DFT results

Q: What does RPBE//rev-vdW-DF2 give for the surface reaction WCl$_5$(ads) + AlH$_3$Cl(ads) → WHCl$_5$(ads) + AlH$_2$Cl(ads) on W(110) (remark: the barrier may be far too high, as the path may not begin at the reactant's lowest pose; only an estimate, as no saddle converged)?
A: The activation barrier from reactants adsorbed at infinite separation is 2.17 eV.

Q: What does B2GP-PLYP-D3(BJ)//ωB97X-D3(BJ) give for the gas-phase dissociative electron attachment e⁻ + MgCl(OSiMe3) → Mg(OSiMe3)⁻ + Cl (remark: not checked against measurements)?
A: The minimum energy thermochemically required for the reaction at 0 K is 3.38 eV.